## hydroxylated (101) face of α-cristobalite (SiO$_2$) bearing 4.9 Q³ silanols per nm², etch step (*O)Si(OH)3 + H2O(g) + NH3(g) → *OH + NH3(g) + Si(OH)4(g) (H2O breaking the last Si-O back bond, with NH3 as the proton's relay; once the site has reacted with 2 H2O), 1.63 nm² supercell
r2SCAN+rVV10 results
shift in the out-of-plane dipole per cell relative to the pre-step surface (positive toward vacuum, after reaction and loss of any volatile product): 0.11 e Å

## amorphous InGaZnO4, O atom (bonded to 2 In and 2 Zn; 2.63 Å from the defect) at an O vacancy holding two H (charge 0; as two H on metals; the missing O was bonded to 1 In and 2 Ga; nearest metals Ga at 2.0 Å, Ga at 2.0 Å, In at 2.4 Å, Zn at 2.9 Å and Zn at 3.0 Å)
r2SCAN meta-GGA results
remark: such values missed their lab check; a learned potential made the glass
¹⁷O quadrupole coupling constant (C_Q): 1.73 MHz
η$_Q$: 0.50

## amorphous phase of In-Ga-Zn-O with 10:1:1 cation stoichiometry, Zn atom (bonded to 5 O; 2.73 Å from the defect) at interstitial H (charge -1; as H on metal; nearest metals In at 1.9 Å, In at 1.9 Å, In at 2.4 Å, Zn at 2.7 Å and In at 3.0 Å)
HSE06 on r2SCAN geometries results
remark: such values missed their lab check; a learned potential made the glass; usually not the lowest form at this charge
⁶⁷Zn C_Q: -17.4 MHz

## zinc-blende boron arsenide, O interstitial defect, uncharged
HSE06 hybrid DFT results
remark: from a small supercell, whose images affect the defect strongly; rough, as an atom is too loosely held to be harmonic
radial force constant of the shortest O–B pair: 29.6 eV/Å²
radial force constant of the shortest O–As pair: 27.1 eV/Å²
radial O–As force constant k$_r$ (2nd closest neighbouring As atom): 4.6 eV/Å²
O–B stretching force constant for the 2nd to 3rd nearest B atoms: 2.6 eV/Å²

## monoclinic HfO2 (P21/c), Fe on Hf's site, charge -2, spin 2, about C1 symmetry, nucleus: O with 2 Hf at 1.98 to 2.05 Å and 1 Fe at 2.09 Å, 2.09 Å from the atom with the most spin
r2SCAN on HSE06 geometries results
¹⁷O C$_Q$: -0.95 MHz
integrated spin magnetization in the atom's Voronoi volume: 0.045 electrons

## H$_2$ on O-precovered Mo(110) (10.7 O/nm²), 1.12 nm² surface supercell
rev-vdW-DF2 results
remark: this method missed its lab check on clean surfaces; it may split as it lands; the layer has a lower arrangement that the search missed
change in E$_{ads}$ with respect to the pristine surface (positive = less strongly bound): 0.14 eV

## vacancy on an inner site of N in free-standing monolayer MoSi2N4
HSE06 hybrid DFT results
remark: such sites, shapes and spins missed their lab check
M$_{tot}$ (spin only, q = +1): 0.0 Bohr magnetons
M$_{tot}$ (spin only, q = 0): 1 Bohr magnetons
M$_{tot}$ (spin only, q = -1): 2 Bohr magnetons

## bare α-Al2O3(0001), C atom (bonded to 2 H, C and Al, and to Al of the surface) of intact adsorbed AlEt3, coverage 0.73 per nm²
r2SCAN ΔSCF on r2SCAN+rVV10 geometries results
remark: its lab check passed, but had no case like this; at best metastable, as a reacted form is lower
C 1s binding energy (referenced to the vacuum level of the adsorbate-free surface, calibrated to one measured line): 289.13 eV